First-principles data

With PBE, we obtain for Ti2NbGa (F-43m) a magnetic moment of 0.42 μB per atom.
With r2SCAN, we obtain for Be₄LuOs₂ (No. 136) a magnetic moment of 0.00 μB per atom.
Calculations on chromium oxyhydroxide (CrO(OH)) (No. 36) with r2SCAN+rVV10 yield a magnetic moment of 0.00 μB per atom.
With r2SCAN, we obtain for Na₄O₁₆W₅ (No. 139) a magnetic moment of 0.00 μB per atom.
With r2SCAN, we obtain for B3PO3 (R3) a magnetic moment of 0.00 μB per atom.
With r2SCAN+rVV10, we obtain for Ag₃Cl₆Fe (No. 146) a magnetic moment of 0.00 μB per atom.
Calculations on RbCu2I3 (Cmcm) with r2SCAN+rVV10 yield a magnetic moment of 0.00 μB per atom.
With r2SCAN+rVV10, we obtain for Br₁₂Cu₄Rb₃ (No. 229) a magnetic moment of 0.00 μB per atom.
Calculations on As₄GeTe₇ (No. 164) with rev-vdW-DF2 yield a magnetic moment of 0.00 μB per atom.
Calculations on N₆Na₃O₂Sc (No. 166) with r2SCAN yield a magnetic moment of 0.00 μB per atom.
With r2SCAN, we obtain for Co₂Fe₂Ir₃Rh (No. 123) a magnetic moment of 1.92 μB per atom.
Calculations on AgMoNaO₄ (No. 24) with r2SCAN yield a magnetic moment of 0.00 μB per atom.
Calculations on BeH₃Li (No. 62) with r2SCAN yield a magnetic moment of 0.00 μB per atom.
With r2SCAN+U, we obtain for NiO₆SrTi₂ (No. 146) a magnetic moment of 0.00 μB per atom.
Calculations on S₃U₂Y₂ (No. 166) with HSE06 yield a magnetic moment of 0.00 μB per atom.
Calculations on GaSe₄Ta₄Te₄ (No. 216) with PBE yield a magnetic moment of 0.00 μB per atom.